Simulation summary

formula, space group, method, remark, result
tetragonal PbBi2Nb2O9, -, r2SCAN+rVV10, -, D_calc 8.49 g cm⁻³; energy above the lowest-energy combination of other phases 23 meV atom⁻¹; cohesive energy 5.58 eV atom⁻¹
AcN(11-20) surface, P6_3mc, r2SCAN+rVV10, -, surface formation energy 0.9 J/m2
"Ag(111)-supported Ag3Au overlayer (applied strain +2%, 400 °C, 10000 Pa)", -, RPBE, -, minimum exchange energy with the second layer 0.06 eV; barrier for the reaction of atomic oxygen with atomic hydrogen 0.48 eV; barrier height for OH + H 0.44 eV
"GaAs, doped with 10^17.44 cm⁻³ Zn, grown at 600 °C with anion share 0.4 and 10^−4 bar of hydrogen, annealed at 600 °C", -, HSE (33% exact exchange) defect energies in mass action, an upper limit, base-10 logarithm of the compensating charge per cubic centimeter 12